{"formula": "Sc5Pd4Pt5ZnSn4 (11-20)", "sg": "P3m1, #156", "xc": "DFT-r2SCAN", "surface energy [J/m²]": 1.34}
{"formula": "Hf2ZrTa2Fe2Os5Ir3Al5", "sg": "C2, #5", "xc": "DFT-r2SCAN", "formation energy [eV per atom]": -0.69}
{"formula": "beryllium sulfide (BeS)", "sg": "R3m, #160", "xc": "DFT-r2SCAN", "volume [Å³ per atom]": 15.1}
{"formula": "calcium iridate (CaIrO3)", "sg": "P21/c, #14", "xc": "DFT-r2SCAN", "shear modulus [GPa]": 75, "Young's modulus [GPa]": 191}
{"formula": "AcGaThN2", "sg": "P21/m, #11", "xc": "DFT-r2SCAN", "surface energy of the lowest termination of the easiest face [J/m²]": 0.27, "work function of the lowest termination of the easiest face [eV]": 2.67}
{"formula": "LaCdSb2 (1 1 0)", "sg": "P4/nmm, #129", "xc": "r2SCAN+rVV10", "work function [eV]": 3.61}
{"formula": "B10O9N4", "sg": "P-62m", "xc": "DD-RSH-CAM", "computed band gap [eV]": 8.12}
{"formula": "RaPb2TeSe2", "sg": "P-3m1, #164", "xc": "r2SCAN+rVV10", "density [g/cm³]": 7.54, "energy above competing phases [meV/atom]": 24, "cohesive energy [eV/atom]": 3.74}
{"formula": "ZnSiP2", "sg": "Pca21", "xc": "DFT-HSE06", "computed least direct gap [eV]": 2.18, "density [g/cm³]": 3.38, "energy above competing phases [meV/atom]": -144, "experimental value": "ZnSiP2 (I-42d): smallest direct gap 2.96 eV (300 K, electroreflectance), density 3.39 g/cm³ (X-ray)"}
{"formula": "scheelite-type zirconium germanate", "xc": "DFT-HSE06", "computed band gap [eV]": 5.83}
{"formula": "VTcSi4 (1 0 2)", "sg": "P21/m, #11", "xc": "DFT-r2SCAN", "work function [eV]": 4.60}
{"formula": "La3SmSi4O5N6", "sg": "P213, #198", "xc": "DFT-r2SCAN", "bulk modulus [GPa]": 130}